DFT results

r2SCAN meta-GGA gives an O atom (bonded to 2 In and 1 Ga; 2.72 Å from the defect) at an O vacancy holding two H (charge +2; as one H on metal and a hydroxyl; the missing O was bonded to 4 In; nearest metals In at 2.3 Å, In at 2.3 Å, In at 2.3 Å, In at 2.6 Å and Ga at 3.6 Å) in amorphous InGaZnO4 of low density (5.53 g/cm³) (remark: such values missed their lab check; a learned potential made the glass) an electric quadrupole coupling constant C_Q of the O-17 nucleus of 5.15 MHz and a quadrupolar asymmetry of 0.18.